Within rev-vdW-DF2//r2SCAN+rVV10, the reaction SiMe2(NMe2)2 → SiMe2(NMe2)* + NMe2* (with further changes of bonds; SiMe2(NMe2)2 = bis(dimethylamino)dimethylsilane) on clean C54-TiSi2(001) (1.57 nm² supercell) (remark: r2SCAN+rVV10 missed its lab check on barriers; a lower path may exist; other bonds change too; the slab has a lower form) is found to have a transition-state energy relative to the adsorbed state of 0.35 eV and an apparent barrier (transition state vs. separated reactants) of -0.86 eV.

Within r2SCAN+rVV10, a free-standing (110) film of 10 cation layers cut from zinc blende (F-43m) AlN (hkl for a 4.4 × 4.4 × 4.4 Å cell, 2×2 in-plane cell, +3 HF per face per 54 Å²) (remark: not checked against measurements) is found to have a cation-plane spacing d(1–2), numbered from the outermost plane, mean of top and bottom of 1.508 angstrom, a cation-plane spacing d(2–3), numbered from the outermost plane, mean of top and bottom of 1.547 angstrom, a cation-plane spacing d(3–4), numbered from the outermost plane, mean of top and bottom of 1.541 angstrom, a cation-plane spacing d(4–5), numbered from the outermost plane, mean of top and bottom of 1.542 angstrom and a cation-plane spacing d(5–6), numbered from the outermost plane, mean of top and bottom of 1.542 angstrom.

Within transition-state theory with Eckart tunneling on ωB97M-V//ωB97X-D3(BJ), the gas-phase reaction HfCp2Cl2 + Si(OH)2(OSiH3)2 → Hf(OSi(OH)(OSiH3)2)CpCl2 + CpH (second reactant: a molecular model of a geminal silanol; surface modeled: silica) (remark: not checked against measurements) is found to have a decadic logarithm of the reaction rate constant in cm³ per molecule per second at 100 °C in the high-pressure limit of -23.1, a decadic logarithm of the reaction rate constant in cm³ per molecule per second at 200 °C in the high-pressure limit of -22.0, a decadic logarithm of the reaction rate constant in cm³ per molecule per second at 300 °C in the high-pressure limit of -21.2 and a decadic logarithm of the reaction rate constant in cm³ per molecule per second at 400 °C in the high-pressure limit of -20.7.

Within r2SCAN+rVV10//rev-vdW-DF2, the reaction Al(CH3)2(Cp)* → Al(CH3)2* + (Cp)* on Al/Ni-terminated NiAl(110) (remark: this method puts whole depositions too far uphill) is found to have a ΔE_rxn (species adsorbed separately) of -0.17 eV.

Within r2SCAN+rVV10, the etch step (*Ge)GeF3 + HF(g) + H2O(g) → *GeH + GeF4(g) + H2O(g) (HF breaking the last Ge-Ge back bond, with H2O as the proton's relay; once the site has reacted with 2 HF) on Si0.5Ge0.5(100)-(2×1) slab with every dimer atom bonded to a single H (1.22 nm² surface cell) (remark: one random arrangement of the alloy) is found to have an interatomic Ge-F distance in the activated complex (bond made by the reaction) of 1.80 angstrom, an interatomic O-H distance in the activated complex (bond made by the reaction) of 0.98 angstrom, an interatomic Ge-H distance in the activated complex (bond made by the reaction) of 1.85 angstrom, a r(F-H) at the TS, bond broken of 2.13 angstrom, a r(O-H) at the TS, bond broken of 1.36 angstrom and a Ge-Ge distance at the transition state, a bond that the reaction breaks of 2.84 angstrom.

Within HSE, Ca on Hf's site in monoclinic HfO2 (space group P21/c) (net spin 0 μB at charge 0 and 1 μB at charge -1, in a metastable form at charge -1) (remark: one charge is never the lowest (negative U); the carrier changes its orbital on the way; one vibration describes it poorly; from an extrapolated curve; such barriers missed their lab check, and real ones can be far lower) is found to have a classical electron trapping barrier from configuration-coordinate potential energy curves, defect charge 0 before capture of 0.01 eV and a nonradiative electron capture barrier in the Marcus approximation, charge state 0 before capture of 0.02 eV.

The recoil ejection of SiCl from the surface of clean Si(100)-p(2×2) buckled-dimer surface after addition of 3.4 HCl per nm² (SiCl group with 3 Si–Si bonds to the solid and its Si at 1.95 Å below the outermost atom, launched as a whole along the outward normal, 1.18 nm² surface cell, T = 0 K) was studied in r²SCAN (remark: Bader's method divides the host's own bonds unreliably), where its q(Si) of the kicked atom (Bader partitioning, before recoil) equals 0.63 e and its pre-recoil average Bader net charge of the silicon atoms bonded to it equals 0.25 e.

Within HSE, the B_{Si}–H_{i} complex in orthorhombic Si2N2O (space group Cmc21) (charge -1, spin 1/2, about C1 symmetry, nucleus: Si with 1 O at 1.63 Å and 3 N at 1.72 to 1.73 Å, 2.84 Å from the atom with the most spin) (remark: this charge is never the stable one; the isotropic part lacks core polarization) is found to have a ²⁹Si Fermi contact term of -1.82 MHz and an A_dip(²⁹Si) (A∥ = A_iso + 2A_dip) of -0.52 MHz.

Within harmonic transition-state theory on RPBE//rev-vdW-DF2, the step in which adsorbed CCHCHCHC and adsorbed O react to give adsorbed CCHCCHC and adsorbed OH on Co(0001) is found to have a common logarithm of the rate constant of the forward reaction in s⁻¹ per site, at 200 °C and unit coverages of -9.3, a common logarithm of the rate constant of the forward reaction in s⁻¹ per site, at 300 °C and unit coverages of -5.5, a common logarithm of the rate constant of the forward reaction in s⁻¹ per site, at 400 °C and unit coverages of -2.8 and a 300 °C reverse rate constant per site at unit coverages, log10(k/s⁻¹) of 5.2.

Within r2SCAN-D4//ωB97X-D3(BJ), the gas-phase dissociative electron attachment e⁻ + B(CH2SiMe3)Cl2 → BCl2 + CH2SiMe3⁻ (remark: not checked against measurements) is found to have a thermodynamic threshold (T = 0 K) of 3.61 eV.

an interstitial O2 molecule in amorphous In-Ga-Zn oxide (In:Ga:Zn = 1:1:4) (next to a cavity, relaxed structure at charge 0: triplet O2 bound to Zn through one O at 2.48 Å, second O not metal-bound) was studied in DD-PBE0 (remark: a learned potential made the glass; not checked against measurements, and a related check on crystals missed; one site in one model), where its effective correlation energy U equals 0.18 eV.

the splitting of adsorbed Ta(NH2)Cl5 into adsorbed Ta(NH)Cl5 and one hydrogen adatom on the nitrogen-terminated (10-11) plane of epsilon-phase TaN was studied in optB88-vdW//rev-vdW-DF2 (remark: this method puts whole depositions too far uphill), where its ΔE_rxn (species adsorbed separately) equals -1.93 eV.